formula & symmetry & case & functional & remark & result \\
\hline
Ga$_5$PAs$_4$(11-20) surface & R3m & 4.0 Å thick film & PBE & - & mean distance to the closest neighbouring atom 2.397 Å; extent of the slab's atomic coordinates along the surface normal 2.582 Å; shortest interatomic distance 2.311 Å \\
zincblende ZnS(1 1 0) surface & F-43m & 9.5 Å thick film & PBEsol & - & mean distance to the closest neighbouring atom 2.278 Å; extent of the slab's atomic coordinates along the surface normal 7.855 Å; shortest interatomic distance 2.244 Å \\
Si$_3$CGe$_2$(1 0 0) surface & I-4m2 & 5.5 Å thick film & PBE & - & mean distance to the closest neighbouring atom 2.184 Å; extent of the slab's atomic coordinates along the surface normal 4.752 Å; shortest interatomic distance 1.883 Å \\
brannerite CdV$_2$O$_6$(0 1 0) surface & - & 7.1 Å thick film & PBEsol & - & mean distance to the closest neighbouring atom 1.762 Å; extent of the slab's atomic coordinates along the surface normal 5.789 Å; shortest interatomic distance 1.639 Å \\
InGaBi$_2$(11-20) surface & R-3m & 8.5 Å thick film & PBE & - & mean distance to the closest neighbouring atom 3.005 Å; extent of the slab's atomic coordinates along the surface normal 7.235 Å; shortest interatomic distance 2.913 Å \\
CsTlClBr(1 1 0) surface & P4mm & 6.9 Å thick film & PBE & - & mean distance to the closest neighbouring atom 3.096 Å; extent of the slab's atomic coordinates along the surface normal 3.570 Å; shortest interatomic distance 2.920 Å \\
PbSnSSe(11-20) surface & R3m & 6.3 Å thick film & PBEsol & - & mean distance to the closest neighbouring atom 2.640 Å; extent of the slab's atomic coordinates along the surface normal 4.117 Å; shortest interatomic distance 2.424 Å \\
PtPdSi$_2$(0 1 0) surface & Pmc2$_1$ & 18.0 Å thick film & PBEsol & - & mean distance to the closest neighbouring atom 2.406 Å; extent of the slab's atomic coordinates along the surface normal 16.75 Å; shortest interatomic distance 2.365 Å \\
TaSnTe4 & P2/m & sheet, 1 layer & rVV10 & - & mean distance to the closest neighbouring atom 2.862 Å; thickness excluding van der Waals radii 3.553 Å; length of lattice vector a 3.864 Å; lattice parameter b 7.471 Å \\
Al$_2$Cu & - & (100) thin film, roughly 13 Å in thickness, outermost Cu sites occupied by Ir & PBE & - & mean distance to the closest neighbouring atom 2.583 Å; thickness excluding van der Waals radii 11.38 Å; nearest-neighbour distance from a substitution site to the rest of the slab 2.528 Å \\
Cr$_2$In(1 0 1) surface & I4/mmm & 8.6 Å thick film & r²SCAN & doubtful & mean distance to the closest neighbouring atom 2.357 Å; extent of the slab's atomic coordinates along the surface normal 6.790 Å; shortest interatomic distance 2.116 Å \\
ThCoGa$_4$(1 1 0) surface & Cmcm & 4.0 Å thick film & r²SCAN & - & mean distance to the closest neighbouring atom 2.427 Å; extent of the slab's atomic coordinates along the surface normal 2.547 Å; shortest interatomic distance 2.355 Å \\
Ba2S3 & I41md & (110) surface, 4.2 Å film & r²SCAN & - & mean distance to the closest neighbouring atom 2.616 Å; extent of the slab's atomic coordinates along the surface normal 2.055 Å; shortest interatomic distance 2.110 Å \\
LaC$_2$ & - & (110) thin film, roughly 14 Å in thickness, outermost La sites occupied by Y & PBE & - & mean distance to the closest neighbouring atom 1.730 Å; thickness excluding van der Waals radii 11.06 Å; nearest-neighbour distance from a substitution site to the rest of the slab 2.518 Å \\
In$_2$AlAs$_2$Sb(11-20) surface & P3m1 & 4.3 Å thick film & PBEsol & - & mean distance to the closest neighbouring atom 2.541 Å; extent of the slab's atomic coordinates along the surface normal 3.231 Å; shortest interatomic distance 2.409 Å \\
MgZn$_3$O$_4$(0 1 0) surface & Amm2 & 4.0 Å thick film & PBE & - & mean distance to the closest neighbouring atom 1.928 Å; extent of the slab's atomic coordinates along the surface normal 2.761 Å; shortest interatomic distance 1.882 Å \\
Pd$_3$P$_2$S$_8$ & P-3m1 & 2D form, 2-layer & r2SCAN+D3(BJ) & - & mean distance to the closest neighbouring atom 2.099 Å; thickness excluding van der Waals radii 15.96 Å; mean interlayer d-spacing 7.304 Å \\
PtCo2Si6 & Immm & (001) surface, 17.3 Å film & PBE & - & mean distance to the closest neighbouring atom 2.327 Å; extent of the slab's atomic coordinates along the surface normal 15.42 Å; shortest interatomic distance 2.266 Å \\
LaRu$_2$P$_2$(1 0 1) surface & I4/mmm & 11.4 Å thick film & PBE & - & mean distance to the closest neighbouring atom 2.469 Å; extent of the slab's atomic coordinates along the surface normal 10.24 Å; shortest interatomic distance 2.280 Å \\
AuSn4 & - & (001) film, about 10 Å thick, with In for the outermost Sn & PBE & - & mean distance to the closest neighbouring atom 2.793 Å; thickness excluding van der Waals radii 8.395 Å; nearest-neighbour distance from a substitution site to the rest of the slab 2.775 Å \\
GaAlN$_2$(0 1 0) surface & Cm & 4.8 Å thick film & PBE & - & mean distance to the closest neighbouring atom 1.855 Å; extent of the slab's atomic coordinates along the surface normal 3.264 Å; shortest interatomic distance 1.801 Å \\
IrCo(11-20) surface & R-3m & 5.2 Å thick film & LDA & - & mean distance to the closest neighbouring atom 2.427 Å; extent of the slab's atomic coordinates along the surface normal 3.628 Å; shortest interatomic distance 2.393 Å \\
In$_2$BP$_2$As(1 0 0) surface & I-4m2 & 7.6 Å thick film & PBEsol & - & mean distance to the closest neighbouring atom 2.276 Å; extent of the slab's atomic coordinates along the surface normal 6.295 Å; shortest interatomic distance 1.931 Å \\
HfTiSi$_2$ & - & (100) thin film, ca. 7 Å thick, in the ordered crystal's own setting, outermost Ti sites occupied by W & PBE & - & mean distance to the closest neighbouring atom 2.490 Å; thickness excluding van der Waals radii 5.835 Å; nearest-neighbour distance from a substitution site to the rest of the slab 2.428 Å \\